Within r2SCAN meta-GGA, the lanthanum palladium silicide LaPdSi3 (space group I4mm) is found to have an ω_log (r2SCAN) of 19.2 meV, a r2SCAN London penetration depth λL in the clean limit of 49 nm, a r2SCAN superconducting coherence length in the clean limit of 1827 nm and a λ⟨ω²⟩ (r2SCAN) of 253 meV².

ErNb4C5 (space group I4/m) was studied in r2SCAN meta-GGA, where its ω_log (r2SCAN) equals 26.1 meV, its r2SCAN London penetration depth λL in the clean limit equals 53 nm, its r2SCAN superconducting coherence length in the clean limit equals 35 nm, its Fermi-surface variation of the superconducting energy gap Δ calculated with r2SCAN equals 19 %, its λ⟨ω²⟩ (r2SCAN) equals 1274 meV² and its clean-limit depairing current density equals 101 MA/cm².

Within r2SCAN meta-GGA, Ir3Te5Se (space group P31m) is found to have an ω_log (r2SCAN) of 9.2 meV, a r2SCAN London penetration depth λL in the clean limit of 66 nm, a r2SCAN superconducting coherence length in the clean limit of 48 nm, a Fermi-surface variation of the superconducting energy gap Δ calculated with r2SCAN of 27 % and a λ⟨ω²⟩ (r2SCAN) of 155 meV².

Nb2CSe2 (space group P-3m1) was studied in r2SCAN meta-GGA, where its ω_log (r2SCAN) equals 20.6 meV, its r2SCAN London penetration depth λL in the clean limit equals 76 nm, its r2SCAN superconducting coherence length in the clean limit equals 2099 nm and its λ⟨ω²⟩ (r2SCAN) equals 317 meV².